Formula; Symmetry; System; Theory; Lowest optical phonon frequency at Γ (imaginary shown as negative) [cm-1]
GaAg3; Pm-3m; -; HSE06; 85.15
Ir2Si; I4/mmm; with the lattice vectors of Pt2Si; PET-OMat-S (machine-learned potential); 92.97
Sr2TlTaO6; Fm-3m; -; PET-MAD-S 1.6 (machine-learned potential); -194.6
Mg2NiZn; Fm-3m; -; optPBE-vdW; 93.63